Compound, Space group, Case, Functional, Computed Eg [eV]
tetragonal BaMgAsF, "P4/nmm, No. 129", "(100)-oriented surface, 8.7 Å thick", PBEsol, 1.3